Simulation summary

Formula  System  Method  Remark  Result
a-Si₂N₂O surface with 1.7 NH₂ nm⁻², 3.4 OH nm⁻² and 3.4 NH nm⁻²  reaction O-H* + RuO4 → O-RuO3(OH)*, 1.18 nm² supercell  r²SCAN+rVV10  this method missed its lab check on barriers; its edge-sharing tetrahedra may be unusually reactive; one patch of a glass that a learned potential made; the slab has a lower form  transition-state energy (relative to the separated reactants) 0.51 eV
amorphous Al2O3 with 7.2 OH per nm²  reaction AlMe3 → AlMe2* + Me* (AlMe3 = trimethylaluminium) at a full inhibitor layer of bis(dimethylamino)dimethylsilane (bound by SiMe2(NMe2)2 + H* → SiC4H12N* + C2H7N; 1.8 per nm²), less one molecule per cell,, 1.11 nm² cell  r²SCAN+rVV10  not checked against measurements; one patch of a glass that a learned potential made; the slab has a lower form  transition-state energy (relative to the separated reactants) -1.48 eV; activation barrier (from the adsorbed state) 0.33 eV; shift of the transition-state energy by the inhibitor (inhibited less uninhibited surface, each at its best site) -0.19 eV; reaction energy (from the separated reactants to the adsorbed products) -1.93 eV
amorphous HfO₂ surface with an OH density of 6.7 nm⁻²  reaction [C5H7O2]* + Ru(tmm)(CO)3 → [C5H7O2]Ru(tmm)(CO)2* + CO (Ru(tmm)(CO)3 = tricarbonyl(trimethylenemethane)ruthenium) at a full inhibitor layer of acetylacetone (enol) (bound by Hacac + OH* → C5H7O2* + H2O; 3.3 per nm²), 1.19 nm² supercell  ωB97M-V//r²SCAN+rVV10  not checked against measurements; one patch of a glass that a learned potential made  transition-state energy (relative to the separated reactants) 1.55 eV; activation barrier (from the adsorbed state) 2.16 eV; reaction energy (from the separated reactants to the adsorbed products) 1.10 eV; reaction energy (from the separated reactants to the separated products) 1.12 eV
amorphous SiO₂ surface with an OH density of 4.1 nm⁻²  reaction O-H* + Ru(cymene)(chd) → O-Ru(cymene)(chd·H)* (Ru(cymene)(chd) = (1,3-cyclohexadiene)(p-cymene)ruthenium) at a full inhibitor layer of acetic acid (bound by AcOH + OH* → C2H3O2* + H2O; 3.4 per nm²), less one molecule per cell,, 1.45 nm² supercell  r²SCAN+rVV10  not checked against measurements; an unconfirmed saddle; one patch of a glass that a learned potential made; the slab has a lower form  transition-state energy (relative to the separated reactants) -0.15 eV; activation barrier (from the adsorbed state) 0.78 eV; shift of the transition-state energy by the inhibitor (inhibited less uninhibited surface, each at its best site) 0.48 eV